Calculated properties

| compound | space group | method | result |
|---|---|---|---|
| wurtzite InAs | P63mc | r²SCAN+rVV10 | mean phonon frequency ⟨ω⟩ for In atoms 121 cm^-1; mean phonon frequency ⟨ω⟩ for As atoms 173 cm^-1 |
| Suzuki-type Li6MgCl8 | Fm-3m, #225 | r²SCAN | mean phonon frequency ⟨ω⟩ for Li atoms 233 cm^-1; mean phonon frequency ⟨ω⟩ for Mg atoms 252 cm^-1; mean phonon frequency ⟨ω⟩ for Cl atoms 157 cm^-1 |
| perovskite CsCaH3 | - | r²SCAN | mean phonon frequency ⟨ω⟩ for Cs atoms 61 cm^-1; mean phonon frequency ⟨ω⟩ for Ca atoms 167 cm^-1; mean phonon frequency ⟨ω⟩ for H atoms 724 cm^-1 |
| Ba3LaInS6 | R-3c, #167 | r²SCAN+rVV10 | mean phonon frequency ⟨ω⟩ for Ba atoms 87 cm^-1; mean phonon frequency ⟨ω⟩ for La atoms 115 cm^-1; mean phonon frequency ⟨ω⟩ for In atoms 122 cm^-1; mean phonon frequency ⟨ω⟩ for S atoms 203 cm^-1 |
| DyCoSn2 | P-1 | r²SCAN | mean phonon frequency ⟨ω⟩ for Dy atoms 84 cm^-1; mean phonon frequency ⟨ω⟩ for Co atoms 177 cm^-1; mean phonon frequency ⟨ω⟩ for Sn atoms 125 cm^-1 |
| Y3Au3Bi4 | I-43d, #220 | r²SCAN+rVV10 | mean phonon frequency ⟨ω⟩ for Y atoms 113 cm^-1; mean phonon frequency ⟨ω⟩ for Au atoms 86 cm^-1; mean phonon frequency ⟨ω⟩ for Bi atoms 90 cm^-1 |
| Rb4SnO4 | P-1, #2 | r²SCAN | mean phonon frequency ⟨ω⟩ for Rb atoms 84 cm^-1; mean phonon frequency ⟨ω⟩ for Sn atoms 188 cm^-1; mean phonon frequency ⟨ω⟩ for O atoms 329 cm^-1 |
| Sc2Se2S | Immm | r²SCAN | mean phonon frequency ⟨ω⟩ for Sc atoms 200 cm^-1; mean phonon frequency ⟨ω⟩ for Se atoms 146 cm^-1; mean phonon frequency ⟨ω⟩ for S atoms 213 cm^-1 |
| Ca3SnSe4 | P4/mmm | r²SCAN+rVV10 | mean phonon frequency ⟨ω⟩ for Ca atoms 173 cm^-1; mean phonon frequency ⟨ω⟩ for Sn atoms 82 cm^-1; mean phonon frequency ⟨ω⟩ for Se atoms 121 cm^-1 |
| LaYS3 | P21/m, #11 | r²SCAN | mean phonon frequency ⟨ω⟩ for La atoms 110 cm^-1; mean phonon frequency ⟨ω⟩ for Y atoms 146 cm^-1; mean phonon frequency ⟨ω⟩ for S atoms 220 cm^-1 |
| TlF | Pbcm | r²SCAN+rVV10 | mean phonon frequency ⟨ω⟩ for Tl atoms 59 cm^-1; mean phonon frequency ⟨ω⟩ for F atoms 182 cm^-1 |
| NiMnP2O7 | C2, #5 | r²SCAN+U | mean phonon frequency ⟨ω⟩ for Ni atoms 208 cm^-1; mean phonon frequency ⟨ω⟩ for Mn atoms 178 cm^-1; mean phonon frequency ⟨ω⟩ for P atoms 643 cm^-1; mean phonon frequency ⟨ω⟩ for O atoms 523 cm^-1 |